gas-phase dissociative electron ionization of the MoCl5–tetrahydrofuran adduct, e⁻ + MoCl5(thf) → MoCl4(thf)⁺ + Cl + 2 e⁻, thf: tetrahydrofuran by B2GP-PLYP-D3(BJ)//ωB97X-D3(BJ) (remark: not checked against measurements) -> thermodynamic threshold (T = 0 K) 9.78 eV
gas-phase dissociative electron attachment e⁻ + GeH3(hmds) → GeH2(hmds)⁻ + H, hmds: bis(trimethylsilyl)amido by B2GP-PLYP-D3(BJ)//ωB97X-D3(BJ) (remark: not checked against measurements) -> thermodynamic threshold (T = 0 K) 1.52 eV
gas-phase dissociative ionization e⁻ + VCp(OH) → V(OH) + Cp⁺ + 2 e⁻ by PBE0-D3(BJ)//ωB97X-D3(BJ) (remark: not checked against measurements) -> thermodynamic threshold (T = 0 K) 12.73 eV
gas-phase dissociative electron attachment e⁻ + Nb(tBu)F4 → NbF4⁻ + tBu by r²SCAN-D4//ωB97X-D3(BJ) (remark: not checked against measurements) -> thermodynamic threshold (T = 0 K) 0.64 eV
ZrCl2(NSi2H6)⁺ (rearranged) + Cl + 2e⁻ channel in the electron ionization of gas-phase ZrCl3(NSi2H6) by CCSD(T)//ωB97X-D3(BJ) (remark: not checked against measurements) -> thermodynamic threshold (T = 0 K) 11.42 eV
the gas-phase dissociative ionization e⁻ + WO(NMe2) → WO + NMe2⁺ (rearranged) + 2 e⁻ by CCSD(T)//ωB97X-D3(BJ) (remark: not checked against measurements; a ground state's spin is unsure) -> thermodynamic threshold (T = 0 K) 9.18 eV
gas-phase dissociative electron attachment e⁻ + Hf(OMe)3(OSiMe3) → Hf(OMe)3 + OSiMe3⁻ by PBE0-D3(BJ)//ωB97X-D3(BJ) (remark: not checked against measurements) -> thermodynamic threshold (T = 0 K) 3.04 eV
gas-phase dissociative electron attachment e⁻ + PMe2(OiPr) → PMe(OiPr) + CH3⁻ by PBE0-D3(BJ)//ωB97X-D3(BJ) (remark: not checked against measurements) -> thermodynamic threshold (T = 0 K) 2.99 eV
gas-phase dissociative ionization e⁻ + Cr(CO)4(PMe3) → Cr(CO)3(PMe3)⁺ + CO + 2 e⁻ by PBE0-D3(BJ)//ωB97X-D3(BJ) (remark: not checked against measurements; a ground state's spin is unsure) -> thermodynamic threshold (T = 0 K) 7.80 eV
gas-phase dissociative ionization e⁻ + Hf(NiPr2)(OMe)3 → Hf(OMe)3 + NiPr2⁺ (rearranged) + 2 e⁻ by ωB97M-V//ωB97X-D3(BJ) (remark: not checked against measurements) -> thermodynamic threshold (T = 0 K) 8.62 eV
gas-phase dissociative ionization e⁻ + YH(NMe2)2 → Y(NMe2)2 + H⁺ + 2 e⁻ by PBE0-D3(BJ)//ωB97X-D3(BJ) (remark: not checked against measurements) -> thermodynamic threshold (T = 0 K) 16.54 eV
gas-phase dissociative ionization e⁻ + As(NEt2)2(OH) → As(NEt2)2 + OH⁺ + 2 e⁻ by PBE0-D3(BJ)//ωB97X-D3(BJ) (remark: not checked against measurements) -> thermodynamic threshold (T = 0 K) 16.43 eV
gas-phase ion-pair formation e⁻ + PtMe2(PMe3) → PtMe2⁻ + PMe3⁺ + e⁻ by B2GP-PLYP-D3(BJ)//ωB97X-D3(BJ) (remark: not checked against measurements) -> thermodynamic threshold (T = 0 K) 8.78 eV
gas-phase dissociative electron attachment e⁻ + NiF(iPr-amd) → NiF⁻ + iPr-amd, iPr-amd: N,N'-diisopropylacetamidinato by r²SCAN-D4//ωB97X-D3(BJ) (remark: not checked against measurements; a ground state's spin is unsure) -> thermodynamic threshold (T = 0 K) 2.48 eV
the gas-phase dissociative electron attachment e⁻ + Ti(SiMe3)(OMe)3 → Ti(SiMe3)(OMe)2 + OCH3⁻ by r²SCAN-D4//ωB97X-D3(BJ) (remark: not checked against measurements) -> thermodynamic threshold (T = 0 K) 3.15 eV
the gas-phase ion-pair formation e⁻ + MoO2H(iPr-amd) → MoO2H⁻ + iPr-amd⁺ (rearranged) + e⁻, iPr-amd: N,N'-diisopropylacetamidinato by ωB97M-V//ωB97X-D3(BJ) (remark: not checked against measurements) -> thermodynamic threshold (T = 0 K) 7.78 eV
gas-phase dissociative electron attachment e⁻ + Rh(CO)(PMe3) → Rh(PMe3)⁻ + CO by CCSD(T)//ωB97X-D3(BJ) (remark: not checked against measurements) -> thermodynamic threshold (T = 0 K) 1.20 eV
gas-phase dissociative ionization e⁻ + Nb(O)HEt2 → NbHEt2⁺ + O + 2 e⁻ by ωB97M-V//ωB97X-D3(BJ) (remark: not checked against measurements; unsure, as CCSD(T) disagrees) -> thermodynamic threshold (T = 0 K) 13.90 eV
gas-phase dissociative ionization e⁻ + Pt(CO)3(CNMe) → Pt(CO)2(CNMe)⁺ + CO + 2 e⁻, CNMe: methyl isocyanide by r²SCAN-D4//ωB97X-D3(BJ) (remark: not checked against measurements) -> thermodynamic threshold (T = 0 K) 8.42 eV
gas-phase ion-pair formation e⁻ + W(vtms)(CO)4 → W(CO)4⁻ + SiMe3(vinyl)⁺ + e⁻, vtms: vinyltrimethylsilane by r²SCAN-D4//ωB97X-D3(BJ) (remark: not checked against measurements) -> thermodynamic threshold (T = 0 K) 8.66 eV
gas-phase ion-pair formation e⁻ + Hf(NMe2)(OH) → Hf(OH)⁻ + NMe2⁺ (rearranged) + e⁻ by CCSD(T)//ωB97X-D3(BJ) (remark: not checked against measurements) -> thermodynamic threshold (T = 0 K) 9.76 eV
gas-phase ion-pair formation e⁻ + TiCl3(dmae) → TiCl2(dmae)⁺ + Cl⁻ + e⁻, dmae: 2-dimethylaminoethoxo by r²SCAN-D4//ωB97X-D3(BJ) (remark: not checked against measurements) -> thermodynamic threshold (T = 0 K) 6.66 eV
gas-phase ion-pair production from SbCl3(thf) by electron impact, giving SbCl2(thf)⁺ + Cl⁻, thf: tetrahydrofuran by r²SCAN-D4//ωB97X-D3(BJ) (remark: not checked against measurements) -> thermodynamic threshold (T = 0 K) 6.28 eV
the gas-phase dissociative ionization e⁻ + CoEt(CO)4 → Co(CO)4 + C2H5⁺ + 2 e⁻ by ωB97M-V//ωB97X-D3(BJ) (remark: not checked against measurements; the double hybrid and the other functionals disagree) -> thermodynamic threshold (T = 0 K) 9.46 eV